Simulation summary

According to HSE12, a (110)-oriented surface of monoclinic Fr<sub>5</sub>Br<sub>2</sub>I<sub>3</sub> (C2/m) (d<sub>slab</sub> = 5.1 Å) has a calculated energy gap of 4.47 eV. At the HSE06 level, a (11-20)-oriented surface of hexagonal ScAuSi (P-6m2) (d<sub>slab</sub> = 8.4 Å) shows a calculated energy gap of 0.00 eV. At the HSEsol level, a (110)-oriented surface of tetragonal Sc<sub>4</sub>TiN<sub>5</sub> (I4/mmm) (d<sub>slab</sub> = 8.8 Å) shows a calculated energy gap of 0.00 eV. According to r2SCAN+D3(BJ)+SOC, cubic RhAsSe (P2<sub>1</sub>3) has a calculated energy gap of 1.11 eV. At the r²SCAN level, a (001)-oriented surface of orthorhombic VNiGe (Pnma) (d<sub>slab</sub> = 3.5 Å) shows a calculated energy gap of 0.00 eV. At the HSE06 level, orthorhombic Ba<sub>2</sub>MgBi<sub>2</sub> (Ibam) shows a calculated energy gap of 1.10 eV. According to LDA, the (010) surface of CsCuAs (C2/m) (4.1 Å film) has a calculated energy gap of 0.50 eV. At the HSE06 level, hexagonal La<sub>2</sub>RuIr<sub>3</sub> (P6<sub>3</sub>/mmc) shows a calculated energy gap of 0.00 eV. According to v2-sregTM, a (100) thin film of MgHfZn (thickness ~8 Å, In replacing the outermost Mg atoms) has a calculated energy gap of 0.00 eV. At the HSE12 level, the (100) surface of HfZrAg (P4/nmm) (7.7 Å film) shows a calculated energy gap of 0.00 eV. According to PBEsol+SOC, LaPd3RhHg (R3m) has a calculated energy gap of 0.00 eV. According to r²SCAN, monoclinic In<sub>5</sub>As<sub>2</sub>Sb<sub>3</sub> (C2/m) has a calculated energy gap of 0.00 eV. In the lab, InAs0.4Sb0.6 (alloy, F-43m) shows an optical gap of 0.1 eV (298 K, approximate composition of gap minimum; may be raised by Moss-Burstein shift, optical absorption). According to HSE06, the (010) surface of Sr3Au2Ga4 (C2/m) (4.5 Å film) has a calculated energy gap of 0.00 eV. At the HSEsol level, the (100) surface of In2AlNAs2 (I-4m2) (7.9 Å film) shows a calculated energy gap of 0.51 eV. At the BLYP level, MgHf3Ti2Ni6 (Immm) shows a calculated energy gap of 0.00 eV. According to HSE06, the (10-11) surface of Pt2Ag (P-3m1) (13.6 Å film) has a calculated energy gap of 0.00 eV. According to r²SCAN, a (110) thin film of BaPdGa (roughly 10 angstroms thick, using the ordered phase's crystallographic axes, outermost barium atoms replaced by strontium) has a calculated energy gap of 0.00 eV. According to HSE06, monoclinic Al<sub>3</sub>In<sub>2</sub>GaN<sub>2</sub>As<sub>4</sub> (Cm) has a calculated energy gap of 0.00 eV. According to HSE06, a (001)-oriented surface of orthorhombic SrIrIn<sub>2</sub> (Cmcm) (d<sub>slab</sub> = 12.1 Å) has a calculated energy gap of 0.00 eV. According to HSE06, a (001)-oriented surface of orthorhombic MgB<sub>2</sub>C<sub>2</sub> (Pnnm) (d<sub>slab</sub> = 6.9 Å) has a calculated energy gap of 1.91 eV. At the r2SCAN+SOC level, the (11-20) surface of Ti2VMoC4 (R3m) (6.0 Å film) shows a calculated energy gap of 0.00 eV. According to HISS, the (001) surface of Ac2Cu2O5 (C2/m) (9.8 Å film) has a calculated energy gap of 0.00 eV. According to HSE06, orthorhombic Ti<sub>4</sub>Mn<sub>2</sub>Rh<sub>4</sub>Au<sub>2</sub>AlGa<sub>3</sub> (Fmm2) has a calculated energy gap of 0.00 eV. At the GGA-PBEsol level, a (100)-oriented surface of orthorhombic Ag<sub>2</sub>SnS<sub>2</sub>Te (Cmc2<sub>1</sub>) (d<sub>slab</sub> = 6.1 Å) shows a calculated energy gap of 1.15 eV.